Computed values

monoclinic Na<sub>3</sub>Li<sub>3</sub>CdBr<sub>8</sub> (C2/m), +0.75% biaxial strain in the (100) plane by DFT (PBEsol) → mean electron mass 0.37 electron masses